Calculated properties

Crystal; System; Functional; Remark; Result
10-cation-layer α-Ga₂O₃(101̄0) slab (corundum, R3̄c) in vacuum; indexed on a 5.0 × 5.0 × 13.4 Å cell, bare; r²SCAN+rVV10; not checked against measurements; "layer-averaged cation Bader charge (cation layer 1 from the surface, mean of top and bottom) 1.85 e; layer-averaged cation Bader charge (cation layer 2 from the surface, mean of top and bottom) 1.96 e; layer-averaged cation Bader charge (cation layer 3 from the surface, mean of top and bottom) 1.97 e; layer-averaged cation Bader charge (cation layer 4 from the surface, mean of top and bottom) 1.97 e; layer-averaged cation Bader charge (cation layer 5 from the surface, mean of top and bottom) 1.98 e"
freestanding (112)-oriented tetragonal HfO₂ (P42/nmc) thin film with a thickness of 8 cation layers; indexed on a 3.6 × 3.6 × 5.2 Å cell, with 1 × (3 O replaced by 2 N) on each face per 36 Å² cell; r²SCAN+rVV10; "not checked against measurements; it may have no barrier to the lower form; only metastable"; "layer-averaged cation Bader charge (cation layer 1 from the surface, mean of top and bottom) 2.43 e; layer-averaged cation Bader charge (cation layer 2 from the surface, mean of top and bottom) 2.57 e; layer-averaged cation Bader charge (cation layer 3 from the surface, mean of top and bottom) 2.65 e; layer-averaged cation Bader charge (cation layer 4 from the surface, mean of top and bottom) 2.66 e"
unsupported (001) nanosheet comprising 3 cationic layers of orthorhombic Pca21-ZrO₂; polar axis c, bare; r²SCAN+rVV10; "not checked against measurements; it may have no barrier to the lower form; only metastable"; "mean Bader charge of the cations in cation layer 1 from the face the polarization points toward 2.59 e; mean Bader charge of the cations in cation layer 2 from the face the polarization points toward 2.67 e; mean Bader charge of the cations in cation layer 3 from the face the polarization points toward 2.60 e"
a free-standing (101) film of 3 cation layers cut from tetragonal (P42/nmc) Hf0.5Zr0.5O2; indexed on a 3.6 × 3.6 × 5.2 Å cell, Hf and Zr in alternate planes, in-plane lattice relaxed, with areas as cut, bare; r²SCAN+rVV10; not checked against measurements; "average net cation charge from Bader analysis in cation layer 1, counted from the termination with the higher vacuum level 2.66 e; average net cation charge from Bader analysis in cation layer 2, counted from the termination with the higher vacuum level 2.67 e; average net cation charge from Bader analysis in cation layer 3, counted from the termination with the higher vacuum level 2.66 e"